With r²SCAN+rVV10//rev-vdW-DF2, we obtain for the reaction RuCp2(g) + [AlH(CH3)2]3(g) → RuAl(s) + 2 Al(CH3)3(g) + 2 CpH(g) + 1/2 H2(g) (remark: this method missed its lab check, putting depositions too far uphill) a reaction energy from total electronic energies of 0.16 eV, a free energy of reaction, ΔGr, at 200 °C and a partial pressure of 1 bar for each gas of -1.80 eV, a free energy of reaction, ΔGr, at 300 °C and a partial pressure of 1 bar for each gas of -2.20 eV and a free energy of reaction, ΔGr, at 400 °C and a partial pressure of 1 bar for each gas of -2.59 eV.